{"formula": "ZnO", "sg": "Pbca", "xc": "optB88-vdW", "remark": "doubtful: it includes the strain energy of another functional's geometry", "E_form [eV per atom]": -1.64, "lab value": "ZnO (zincite, P63mc): formation enthalpy = -1.805 eV/atom (298 K)"}